{"formula": "silver selenide (Ag4Se)", "sg": "P2_1/c", "xc": "r2SCAN+rVV10", "volume [Å³ per atom]": 18.5}
{"formula": "Sc2FeNi4AlB2", "sg": "P4/mbm", "xc": "r2SCAN", "bulk modulus B [GPa]": 172}
{"formula": "GaHfF7", "sg": "Pmna", "xc": "r2SCAN+rVV10", "formation energy per atom [eV atom⁻¹]": -3.56}
{"formula": "Hf-Zr-Mn compound HfZrMn4", "sg": "R3m", "xc": "r2SCAN", "formation energy per atom [eV atom⁻¹]": -0.14}
{"formula": "rubidium rhodium fluoride (Rb3Rh4F16)", "sg": "P-4m2", "xc": "r2SCAN", "largest atom-resolved magnetic moment [μB]": 0.14, "volume magnetization μ0M [T]": 0.03, "magnitude of the spin polarisation P at the Fermi energy [%]": 98, "lowest energy among non-FM spin configurations, referenced to FM [meV per magnetic atom]": 10}
{"formula": "BaGeSb2", "sg": "I-42d", "case": "(1 1 2) facet", "xc": "r2SCAN", "E_surf [J/m²]": 0.42}
{"formula": "KPO3", "sg": "Pbcm", "case": "treated as non-magnetic", "xc": "r2SCAN0", "formation energy per atom [eV atom⁻¹]": -2.47, "observed": "KPO3 (monoclinic, P21/c): formation enthalpy = -1246 kJ/mol"}
{"formula": "PdAs2O6", "sg": "P-31m", "xc": "HSE06", "total magnetic moment per atom [μ_B/atom]": 0.00}
{"formula": "FeCN3H6S2", "sg": "P21/c", "xc": "the RPA on the spins' coupling (on r2SCAN+U's orbitals)", "RPA energy difference ΔE = E(AFM) − E(FM) [meV per magnetic atom]": -575}
{"formula": "Sb2SiTe5", "sg": "C2/c", "xc": "r2SCAN+rVV10", "volumetric mass density [g cm⁻³]": 5.85, "energy relative to the most stable decomposition products [meV atom⁻¹]": 16, "E_coh per atom [eV atom⁻¹]": 2.98, "total density of states (TDOS) at EF [per eV per atom]": 0.35}
{"formula": "Cu3PS4", "sg": "I-42m", "case": "no spin", "xc": "r2SCAN+rVV10", "formation energy per atom [eV atom⁻¹]": -0.37}
{"formula": "GaTa3N6", "sg": "P21/m", "xc": "r2SCAN", "formation energy per atom [eV atom⁻¹]": -1.05}
{"formula": "SrZnTe2", "sg": "Pnma", "xc": "r2SCAN", "formation energy per atom [eV atom⁻¹]": -1.12}
{"formula": "Cu3Mg4Fe3Sb2O15", "sg": "P-62m", "xc": "r2SCAN+U", "formation energy per atom [eV atom⁻¹]": -1.92}
{"formula": "CaFe2(CO3)4", "sg": "P-1", "xc": "r2SCAN+U", "bulk modulus B [GPa]": 67}
{"formula": "InVTe3", "sg": "P21/m", "xc": "r2SCAN+rVV10", "remark": "the magnetic order is undecided", "total magnetic moment per atom [μ_B/atom]": 0.40}
{"formula": "palladium indium silicide (Pd3InSi4)", "sg": "C2/m", "xc": "r2SCAN", "volume [Å³ per atom]": 17.0}
{"formula": "bismuth scandium oxide (BiSc2O5)", "sg": "P2_1/c", "xc": "r2SCAN+rVV10", "volumetric mass density [g cm⁻³]": 6.27, "energy relative to the most stable decomposition products [meV atom⁻¹]": 26, "E_coh per atom [eV atom⁻¹]": 6.01}
{"formula": "copper tin oxide (Cu3SnO5)", "sg": "P2_12_12_1", "xc": "r2SCAN+U", "formation energy per atom [eV atom⁻¹]": -1.13}
{"formula": "LiCuMgCrO4", "sg": "P2/m", "xc": "r2SCAN+U", "volume [Å³ per atom]": 9.1}
{"formula": "Mn-Ga compound Mn2Ga3", "sg": "P4/m", "xc": "r2SCAN", "calculated band gap [eV]": 0.00}
{"formula": "K2Ba3Pd4O8", "sg": "Pm", "xc": "r2SCAN", "volumetric mass density [g cm⁻³]": 5.52, "energy relative to the most stable decomposition products [meV atom⁻¹]": 41, "E_coh per atom [eV atom⁻¹]": 4.35}
{"formula": "praseodymium copper oxide (PrCuO3)", "sg": "R-3c", "xc": "r2SCAN+U", "formation energy per atom [eV atom⁻¹]": -2.21}
{"formula": "ZnTi2GeS6", "sg": "Pm", "xc": "r2SCAN+rVV10", "formation energy per atom [eV atom⁻¹]": -1.12}